Within hybrid DFT (HSE06), SrAgBeF₅ [Cmcm] is found to have a calculated electronic band gap of 4.29 eV.
Within r2SCAN+rVV10, La₃Pd₃Bi₄ [I4̄3d] is found to have a volume per atom of 26.2 A^3/atom.